Calculated properties

| formula | case | method | remark | highest temperature of the ALD window (scanned from 50 to 400 °C) [°C] |
|---|---|---|---|---|
| thermal Cp2Co + N2O ALD process for Co on the Co(0001) surface | doses: 10 Pa for 2 s then 100 Pa for 10 s, with 5 s purges | a mean-field microkinetic model on optB88-vdW//rev-vdW-DF2 (worse than guessing on published processes) | this model missed its lab check; the model has no sink for the precursor's carbon, so any that stays limits growth; no sign that the precursor is stable; saturation is unsure, as dense layers rebuild the surface | 400 |
| thermal ALD of Ni onto the Ni(111) surface, NiCp(NO) pulse then H2O2 pulse | doses: 10 Pa for 2 s then 100 Pa for 10 s, with 5 s purges | a mean-field microkinetic model on r²SCAN+rVV10//rev-vdW-DF2 (worse than guessing on published processes) | this model missed its lab check; the model has no sink for the precursor's carbon, so any that stays limits growth; no sign that the precursor is stable | 400 |
| thermal ALD of Rh on Rh(100) from Rh(hfac)(CO)2, then O2 | doses: 10 Pa for 2 s then 100 Pa for 10 s, with 5 s purges, hfac: hexafluoroacetylacetonate | a mean-field microkinetic model on r²SCAN+rVV10//rev-vdW-DF2 (worse than guessing on published processes) | this model missed its lab check; depends on steps whose barriers are unknown; the model has no sink for the precursor's carbon, so any that stays limits growth; no sign that the precursor is stable; saturation is unsure, as dense layers rebuild the surface | 350 |